Calculated properties

SrIr6Ge3Si [P-6m2] | DFT-r2SCAN | absorption of a small sphere in water (400 to 700 nm): 13 μm²/μm³ | absorption of a small sphere in water (700 to 1350 nm): 4.9 μm²/μm³
Tl2ReBr6 [P-1] | r2SCAN+rVV10 | mean electron mass: 2.00 electron masses
RbAgSe4 [P212121] | r2SCAN+rVV10 | shear modulus: 11.0 GPa | Young's modulus: 27.8 GPa | Poisson ratio: 0.27 | density: 4.99 g/cm³ | hydrostatic bulk modulus: 19.4 GPa | universal anisotropy index: 0.41
Ba2In6Sn [P-3m1] | DFT-r2SCAN (remark: metallic, and in good metals electrons carry most of the heat) | bulk over shear modulus: 2.01 | longitudinal sound speed: 3.11 km/s | transverse sound speed: 1.70 km/s | mean sound speed: 1.90 km/s | Debye temperature: 182 K | minimum lattice thermal conductivity: 0.37 W/(m K)
K2DyHoSe4 [P2/m] | r2SCAN+rVV10 shifted to the HSE06 gap | refractive index at 589 nm (perpendicular to the ab plane): 2.31 | refractive index at 589 nm (along b): 2.48 | refractive index at 589 nm (along a): 2.48
WGeAs [C2/m] | DFT-r2SCAN | elastic constant (C11): 383 GPa | elastic constant (C12): 81.7 GPa | elastic constant (C13): 76.9 GPa | elastic constant (C22): 246 GPa | elastic constant (C23): 115 GPa | elastic constant (C33): 315 GPa
elpasolite Cs2KFeF6 | r2SCAN + SOC | spin magnetisation: 0.32 T
PaCr2B6 [Immm] | DFT-r2SCAN | reflectance (450 nm): 45 % | reflectance (550 nm): 56 % | reflectance (633 nm): 58 % | reflectance (650 nm): 58 %
Tl3ErSc2Se6 [C2/m] | r2SCAN+rVV10 (remark: 4f levels left out) | computed band gap: 1.0 eV
MgHfNi2 [Fm-3m] | DFT-r2SCAN | absorption of a small sphere in water (400 to 700 nm): 18 μm²/μm³ | absorption of a small sphere in water (700 to 1350 nm): 10 μm²/μm³
Y3MgFe [C2/m] | DFT-r2SCAN | net moment: 0.0 μB per atom
Rb2CdFeCl6 [C2/m] | r2SCAN+U+rVV10 | nearest neighbours (Fe–Cl): 2.47 Å | nearest neighbours (Cd–Cl): 2.58 Å | nearest neighbours (Rb–Cl): 3.26 Å